DFT results

1. NbMo2Se6, two-dimensional structure: HSE06+SOC electron affinity 5.23 eV
2. Sr2NbO4 (I4/mmm, No. 139), (100) face, 6.0 Å thick: r2SCAN meta-GGA WF 2.24 eV
3. BaAuAl6 (P4/mmm, No. 123), tin at the aluminum position (5-fold site), on 1 of 24 sublattice sites: r2SCAN meta-GGA unit cell dimension a 4.486 angstrom, unit-cell parameter c 8.519 angstrom, mean distance between the dopant and its 5 nearest neighbours 2.795 angstrom, relative change in volume per atom 1.164 %
4. Ba2PN3 (Cmcm, No. 63): DFT (PBEsol) volume 17.0 Å³ per atom
5. CeH2P2O6 (P-3m1, No. 164), two-dimensional structure, 2-layer-thick film: HSE06+D3 electron affinity 4.37 eV
6. Cs2KInCl6 (Fm-3m): HSE06 hybrid DFT unit cell dimension a 11.06 angstrom, calculated density 3.102 g/cm3, average nearest-neighbor distance 2.850 angstrom, minimum distance between any two atoms 2.522 angstrom
7. CrAl7 (Fm-3m, No. 225), neutral interstitial nitrogen atom, in the aluminum-rich limit, using a cell of 32 atoms: DFT (PBEsol) formation energy -0.82 eV
8. MgPd4Zn2Ga (P4/mmm), neutral Ga vacancy, 32-atom cell, from the pure elements: DFT (PBEsol) formation energy 1.77 eV
9. Ba2SiO2S2 (P21/m, No. 11): DFT (PBEsol) ΔEf -2.38 eV atom⁻¹
10. VMo2 (C2/m, No. 12), (001) face, 17.4 Å thick: r²SCAN+rVV10 average DOS within approximately ±0.2 eV of the Fermi level 0.637 states/eV per atom
11. pyrochlore Lu2Sn2O7, strontium at the lutetium position, on 1 of 8 sublattice sites: r2SCAN meta-GGA substitutional energy 4.08 eV
12. MnSe (R-3m, No. 166), sulfur at the selenium position (site 1 of 2), on 1 of 12 sublattice sites: HSE06 hybrid DFT (remark: not the ground state) cell spin magnetic moment 59.74 Bohr magnetons, highest spin magnetic moment among all atomic sites 4.553 Bohr magnetons
13. Zn3SeTe2 (Cc), (010) surface, 6.3 Å film: HSE06 hybrid DFT IP 5.78 eV
14. Mg2TiAu3 (P4/mmm, No. 123), (110) face, 6.7 Å thick: HSE06 hybrid DFT (remark: doubtful) magnetization M 0.21 μB per atom
15. Co3PtCu3 (R3m, No. 160): r2SCAN meta-GGA magnetization M 0.83 μB per atom
16. CsBaIrH6 (F-43m, No. 216), (110) face, 11.7 Å thick: WC (remark: doubtful: it includes the strain energy of another functional's geometry) E_surf 0.22 J/m^2
17. Y6NiSiGe (P-6, No. 174): HSE06 hybrid DFT average DOS within approximately ±0.4 eV of the Fermi level 0.928 states/eV per atom, max. Γ phonon freq. (computed cell) 234.2 cm⁻¹
18. TiNi2Si6 (C2/m, No. 12): r2SCAN meta-GGA unit cell dimension a 7.457 angstrom, lattice parameter b 10.64 angstrom, unit-cell parameter c 3.648 angstrom, calculated density 4.389 g/cm3, average nearest-neighbor distance 2.378 angstrom, average distance d_avg from Ti to the 8 nearest atoms 2.602 angstrom
19. Ag3AsO4 (P-43n), Ni substituting for As, 1 in 4: r2SCAN meta-GGA unit cell dimension a 6.092 angstrom, mean distance between the dopant and its 4 nearest neighbours 1.836 angstrom, relative change in volume per atom -2.309 %
20. RbKNaSb (F-43m, No. 216): DFT (PBEsol) C44 8.94 GPa, Poisson's ratio (Hill) 0.287, polycrystalline P-wave velocity 2.872 km/s, polycrystalline shear wave velocity 1.571 km/s, ΘD (elastic) 161.5 K
21. orthorhombic MgSiN2 (Pna21), Ni substituting for Si, 1 in 8: DD-RSH-CAM (remark: doubtful) theoretical widest DOS gap near the Fermi level EF 2.429 eV [measured: undoped MgSiN2 (Pna21): band gap = 5.6 eV (X-ray emission and absorption)]
22. Ti4Ru5Sn (P4/mmm, No. 123), (101) face, 9.0 Å thick: HISS average DOS within approximately ±0.2 eV of the Fermi level 0.270 states/eV per atom
23. HfO2 (Pca21): r2SCAN meta-GGA threshold energy for strong absorption (10 per micrometer) 5.592 eV, R at 589 nm 13.88 %, 589 nm refractive index 2.187, extinction coefficient κ (λ = 589 nm) 0.000, 193 nm refractive index 2.733, extinction coefficient κ (λ = 193 nm) 0.698 [measured: HfO2 (phase not stated): refractive index = 1.95 (infrared)]
24. TaNb2Mo2Si10 (Fmmm): r²SCAN+D3(BJ) ΔEf -0.48 eV atom⁻¹